Calculated properties

Calculations on the (10-1) surface of Sr2FeTaO6 (P21/c) (ending in half a plane of O over half a plane of O and O, from the bulk band edges) with HSE06 yield an electron affinity of 3.72 eV.
Calculations on the Na2ZnB6O11 (20-1) surface (#15) (a half-occupied layer of B termination above O) with r2SCAN yield an outer atoms move out from slab middle (B) of -0.52 Å.
Calculations on the RbV3O8 (001) surface (#11) (Rb termination above 2 O, from the bulk band edges) with HSE06 yield an ionization potential of 6.80 eV.
Calculations on the monoclinic Cu2GeS3 (11-1) surface (2 S termination above 2 Cu, from the bulk band edges) with r2SCAN yield an electron affinity of 4.57 eV.